DFT results

crystal; space group; system; method; remark; result
COOH adsorbed on Mo(110) already carrying 7.1 CO adsorbates per square nanometre; -; 1.12 nm² of surface per periodic cell; r2SCAN+rVV10//rev-vdW-DF2; the same calculation in rev-vdW-DF2 missed its lab check on clean surfaces; "E_form (ref. H2O(g), CH4(g), H2(g)) 0.76 eV; adsorption energy penalty vs. the clean surface (positive = weaker binding) 0.15 eV"
antipolar orthorhombic Pbca HfO2 with a beryllium cation fraction of 3.12% and a compensating oxygen-vacancy concentration of 1.56% of O sites; -; coherent with the (111) plane of the polar phase at -2% biaxial strain, in its own most stable orientation, one SQS supercell (Hf31BeO63); r2SCAN+rVV10; -; "mean Be charge state from Bader partitioning, positive for electron loss 1.76 e; mean Hf charge state from Bader partitioning, positive for electron loss 2.72 e; mean O charge state from Bader partitioning, positive for electron loss -1.37 e"
OH-terminated amorphous InGaZnO4 (6.9 OH nm⁻²); -; "band of the Si-Cl stretch of Cl bonded to Si (mixed with the skeletal bend at Si bonded to Cl, two O and Si; the lower in wavenumber of 2 such; one mode per cell) at the reacting site after the step O-H* + O-Si(SiCl3)Cl2* → (O)2Si(SiCl3)Cl* + HCl (earlier: Si2Cl6 binds at O-H and loses Cl as HCl; SiCl3 = trichlorosilyl), cell covering 1.2 square nanometres"; r2SCAN+rVV10; "one small patch, and a learned potential made the glass; the product may have lower forms"; "average bond length for the stretching mode 2.114 angstrom; Cartesian interatomic force constant along the bond 9.5 eV/Å²; assigned motion's contribution to the vibrational band 41 %"
low-cristobalite SiO2(101) carrying 4.9 single (Q³) SiOH groups per 100 Å²; -; "reaction O-GaMe2* + glycol → O-GaMe(OCH2CH2OH)* + CH4 (co-reactant's ligand exchange; following O-H* + GaMe3 → O-GaMe2* + CH4; the grafted Ga is bonded to one O and one OH of the surface), calculated in a cell of 1.63 square nanometers"; r2SCAN+rVV10; -; "pre-reaction HOMO level of the slab relative to E_vac -6.75 eV; position of the initial slab's lowest empty electronic state relative to E_vac -1.49 eV; outward dipole change Δμ per cell (TS − initial surface) 0.62 e Å"
HCHO* dissociation to HCO* + H* on Cl/Ir(111) with 7.8 Cl atoms/nm²; -; 1.03 nm² of surface per periodic cell; harmonic transition-state theory on rev-vdW-DF2; "this method missed its lab check on clean surfaces' barriers; the layer rearranges into a higher form than its reference, and a lower one may exist; the search may have missed a lower arrangement of the layer; any barrier to entering the layer is left out"; log10 of the reactive sticking coefficient at 300 °C, neglecting site blocking by the layer -4.2
a 3-atom Pd cluster on a free monolayer of MoS2, with one top S in 16 missing; -; lowest flat-lying form; r2SCAN+rVV10; the flat form isn't level; "shortest Pd-Pd bond length in the cluster 2.64 angstrom; shortest distance to a surface S atom 2.30 angstrom; sum of the Bader charges of the cluster atoms 0.04 e; μ_spin(cluster), Hirshfeld 0.0 μB; binding energy of the cluster to the surface, relative to the free cluster in the same frozen geometry (positive if bound) 6.45 eV"
(100) surface of Si0.5Ge0.5 in the 2×1 reconstruction with one H at each end of every dimer; -; "etch step (*Ge)(*Si)Si(OH)2 + H2O(g) + H2O(g) → (*Si)Si(OH)3 + *GeH + H2O(g) (H2O breaking the Si-Ge back bond, with a second H2O as the proton's relay; once the site has reacted with 1 H2O), reactive Si, pre-reaction bond lengths O 1.64, O 1.65, Si 2.36, Ge 2.40 Å, 2.40 Å bond broken, 1.22 nm² supercell"; RPBE//r2SCAN+rVV10; "not checked against measurements; one random arrangement of the alloy"; "co-adsorption energy of the two reactant molecules (negative if bound) -0.47 eV; reaction energy from separated reactants to separated products -0.06 eV; adsorbed product complex energy with respect to the isolated reactants -0.03 eV; desorption energy E_des of the volatile product -0.03 eV"
amorphous In-Zn oxide (In:Zn = 1:2); -; "Zn atom (bonded to 4 O; 3.76 Å from the defect) at an O vacancy (charge +2; the missing O was bonded to 1 In and 3 Zn; nearest metals Zn at 1.9 Å, Zn at 2.3 Å, In at 2.3 Å, Zn at 2.6 Å and Zn at 2.9 Å)"; r²SCAN; "such values missed their lab check; a learned potential made the glass"; "⁶⁷Zn C_Q 10.3 MHz; η (EFG) 0.46"
SiH3Cl* → SiH2Cl* + H* step on RhSi(011) with Si termination, MnP prototype, axes b < a < c, and 8.8 Cl per nm² preadsorbed; -; 1.58 nm² of surface per periodic cell; r2SCAN+rVV10//rev-vdW-DF2; "the same calculation in rev-vdW-DF2 missed its lab check on clean surfaces' barriers; the layer rearranges into a higher form than its reference, and a lower one may exist; an adsorbed state may be short-lived"; reverse activation barrier from the separately adsorbed products 1.54 eV
substitutional gallium on an tungsten site in a-W50Si20N30; -; mean value over the sites sampled; RPBE on r2SCAN geometries; "not checked against measurements; a learned potential made the glass; only 2 sites gave a value; sites were chosen for an easy hop of the host's atom"; Em into a neighbouring V_W 0.56 eV
Ga3AlP4; No. 215; rhenium on the gallium site (Re_Ga), ordered alloy, under the most favorable growth conditions for the defect, Δμ_Re = -0.13 eV and Δμ_Ga = -0.39 eV relative to the elemental phases; r2SCAN with HSE06 band edges; not checked against measurements; "E_form at the VBM (q = +2) 1.67 eV; E_form at the VBM (q = +1) 1.79 eV; E_form at the VBM (q = 0) 2.43 eV; E_form at the VBM (q = -1) 4.31 eV; E_form at the VBM (q = -2) 6.72 eV; E_form at the VBM (q = -3) 9.55 eV"
NH2/H-terminated AlN(10-10) (one NH2 on each surface Al, one H on each surface N); -; band of the free N-H stretch of hydrogen-bonded NH2 bonded to Al (one mode per cell) at the reacting site before the step N-H* + N-Hf(NH2)3* → (N)2Hf(NH2)2* + NH3 (earlier: HfCl4 binds at N-H and loses Cl as HCl, then NH3 replaces the grafted group's Cl with NH2, releasing HCl (three times)), cell covering 0.9 square nanometres; rev-vdW-DF2; -; harmonic wavenumber 3473 1/cm